We ran r2SCAN on LiAlO2 (Pna21) and found that its density is 2.72 g/cm³, its energy above competing phases is 6 meV/atom and its cohesive energy is 5.68 eV/atom. As measured, it has a density of 2.685 g/cm³ (β, orthorhombic).

We ran G₀W₀@HSE06 on Na3CoH6 (Fm-3m) (start: HSE06) and found that its least direct gap by G0W0 from HSE06 is 4.74 eV and its excess of the least direct gap over the band gap by G0W0 from HSE06 is 0.01 eV.

When Li4Mn3O8 (F222) is calculated with r²SCAN+U, the density is 4.12 g/cm³.

We ran r²SCAN+U on V3Mo2F12 (P-31m) and found that its calculated least direct gap is 2.34 eV.

We ran HSEsol on Sr3BiO3Br3 (P31m) and found that its calculated band gap is 4.4 eV.

When LiLuHgTe3 (R3m) is calculated with HSE06, the calculated least direct gap is 1.47 eV.

We ran HSE06 on Cs2Zn3S4 (P2/c) and found that its volume is 26 Å³/atom.

We ran r2SCAN on WF3 (R-3c) and found that its bulk modulus is 30 GPa.